Calculations on the tetradymite Bi2Te2S (0001) surface (against: InP) with band alignment (HSE06, as a correction to r2SCAN) yield a barrier height for electron injection from InP (HSE06) of -0.38 eV, a HSE06 valence band offset (hole barrier) from InP of 0.02 eV and a barrier height min(Φ_e, Φ_h) from InP at the HSE06 level of -0.38 eV.
Calculations on the triclinic Ag2Te4O11 (001) surface [P-1, No. 2] with band alignment (HSE06, as a correction to r2SCAN) yield a barrier height for electron injection from InP (HSE06) of 0.51 eV, a HSE06 valence band offset (hole barrier) from InP of 1.04 eV and a minimum carrier injection barrier from InP at the lowest-energy surface in HSE06 of 0.51 eV.